Simulation summary

Si-terminated bare CoSi₂(111) surface (outermost trilayer Si-Co-Si), Ti atom (bonded to 4 I, and to Co and 3 Si of the surface) of intact adsorbed TiI4, θ = 0.91 nm⁻²; r²SCAN+rVV10 (remark: partly dissociated, with a bond stretched by over 18%; at best metastable, as a reacted form is lower); shortest Ti–I bond: 2.60 Å; maximum bond distance r_max(Ti–I): 3.11 Å; r(Ti_ads–Co_surf): 2.39 Å; min. Ti-Si bond length (to surface): 2.81 Å; longest adsorbate–surface Ti–Si bond: 3.05 Å; Δz above the uppermost heavy atom of the adsorbate-free surface: 1.9 Å